Cd3Zn3S4Se2 (P-4m2), neutral v_Zn defect (next to 2 S and 2 Se), 24-atom cell, from the pure elements by DFT-HSE06 (remark: doubtful: it includes the strain energy of another functional's geometry) -> defect formation energy 4.75 eV
InAl2AsSb2 (Imm2), (0 1 0) facet, 19.4 Å film by DFT-r2SCAN -> surface energy 0.63 J/m²
Ti6CuAl5 (Cmmm), neutral v_Ti defect (next to 6 Al, 2 Cu and 4 Ti), 36-atom cell by DFT-r2SCAN -> mean outward shift of the defect site's first shell of neighbours -0.022 Å, largest shift of a host atom 0.070 Å
PuOsB2 (Pnma), Ta_Pu defect, 1 in 8 by rVV10 (remark: doubtful: it includes the strain energy of another functional's geometry) -> substitution energy 0.59 eV
Al5Si (P-62m), (10-10) facet, 4.2 Å film by r2SCAN+rVV10 (remark: doubtful: it includes the strain energy of another functional's geometry) -> surface energy 1.19 J/m²
Zr2Co3Si4 (Cmce), (1 1 0) facet, 9.6 Å film by DFT-HSE06 -> work function 4.38 eV
C54 TiSi2, K substituting for Ti, 25% K by DFT-r2SCAN -> lattice constant a 4.792 Å, lattice constant b 9.598 Å, lattice constant c 8.883 Å, mean distance from the doped site to its 10 nearest neighbours 3.231 Å, change in volume per atom 21.79 %
AlInB4SbAs5 (Cm) by DFT-PBEsol -> energy of formation 0.18 eV per atom
TaRu3Si2 (P4/mmm), (1 0 1) facet, 11.1 Å film by optB88-vdW -> density of states within about 0.2 eV of the Fermi level 0.544 states/eV per atom
ScZrCoGe2 (C2/m), neutral Zr_i defect, 30-atom cell by DFT-PBEsol -> density of states within about 0.4 eV of the Fermi level 0.592 states/eV per atom
TlCdSbBr6 (P312), (11-20) surface, 3.6 Å film by rev-vdW-DF2 (remark: doubtful: it includes the strain energy of another functional's geometry) -> surface energy 0.20 J/m²
Nb4V2Mo3 (P-3m1), (10-10) surface, 15.5 Å film by HISS (remark: doubtful: it includes the strain energy of another functional's geometry) -> surface energy 3.00 J/m²